DFT results

Crystal  Symmetry  Theory  Remark  Energy of mixing ΔE_mix (reference states: SiGe and SnSi, both in space group P21) [meV atom⁻¹]
monoclinic Sn2Si3Ge  P2_1  MACE-MPA-0 (machine-learned potential)  doubtful: the cell and its end members may not have kept one structure  13.43